Y3RhPd2Ga3 (space group P-62m), same cell size and shape as Sc3RhPd2Ga3 by HISS+SOC → calculated Eg 0.0 eV